Calculated properties

Crystal & Symmetry & Method & Magnetic moment per atom [μB/atom] \\
\hline
scheelite-type strontium chromate & - & DFT-r2SCAN & 0.00 \\
NiCoTe2 & P-3m1 & DFT-r2SCAN & 0.00 \\